[r2SCAN+rVV10] RbO2F2 (P-1): principal EFG component V_zz at the Rb site = -3.28 ×10²¹ V/m², Rb-site field-gradient asymmetry parameter = 0.43, Rb NQCC (absolute value) = 10.6 MHz, highest zero-field quadrupole resonance frequency of the Rb nuclei = 5.45 MHz, principal EFG component V_zz at the O site = -13.4 ×10²¹ V/m², O-site field-gradient asymmetry parameter = 0.61
[r²SCAN] Rh2Sr2As2N (C2/m): principal EFG component V_zz at the Sr site = -2.30 ×10²¹ V/m², Sr-site field-gradient asymmetry parameter = 0.71, Sr NQCC (absolute value) = 17.0 MHz, highest zero-field quadrupole resonance frequency of the Sr nuclei = 2.71 MHz, principal EFG component V_zz at the Rh site = 2.48 ×10²¹ V/m², Rh-site field-gradient asymmetry parameter = 0.22
[r²SCAN] Ru3FeV4 (Pmmm): principal EFG component V_zz at the Fe site = -1.39 ×10²¹ V/m², Fe-site field-gradient asymmetry parameter = 0.11
[r²SCAN] La5B2O2N4 (C2/m): principal EFG component V_zz at the B site = 1.73 ×10²¹ V/m², B-site field-gradient asymmetry parameter = 0.27, B NQCC (absolute value) = 1.69 MHz, highest zero-field quadrupole resonance frequency of the B nuclei = 0.858 MHz, principal EFG component V_zz at the O site = -1.02 ×10²¹ V/m², O-site field-gradient asymmetry parameter = 0.61
[r2SCAN+rVV10] La4GeSeS2 (P2/m): principal EFG component V_zz at the Ge site = 0.54 ×10²¹ V/m², Ge-site field-gradient asymmetry parameter = 0.90, Ge NQCC (absolute value) = 2.55 MHz, highest zero-field quadrupole resonance frequency of the Ge nuclei = 0.395 MHz, principal EFG component V_zz at the Se site = -2.36 ×10²¹ V/m², Se-site field-gradient asymmetry parameter = 0.57
[r²SCAN] Ga3Rh2NiTi3 (P-62m): principal EFG component V_zz at the Ti site = 1.93 ×10²¹ V/m², Ti-site field-gradient asymmetry parameter = 0.58, Ti NQCC (absolute value) = 11.5 MHz, highest zero-field quadrupole resonance frequency of the Ti nuclei = 2.38 MHz, principal EFG component V_zz at the Ni site = 1.76 ×10²¹ V/m², Ni-site field-gradient asymmetry parameter = 0.00
[r²SCAN] GeP3 (R-3m): principal EFG component V_zz at the Ge site = 0.58 ×10²¹ V/m², Ge-site field-gradient asymmetry parameter = 0.00, Ge NQCC (absolute value) = 2.73 MHz, highest zero-field quadrupole resonance frequency of the Ge nuclei = 0.455 MHz, principal EFG component V_zz at the P site = 3.50 ×10²¹ V/m², P-site field-gradient asymmetry parameter = 0.68
[r2SCAN+rVV10] ordered Mg0.5Cd0.5Se (I-42d): principal EFG component V_zz at the Se site = -7.26 ×10²¹ V/m², Se-site field-gradient asymmetry parameter = 0.84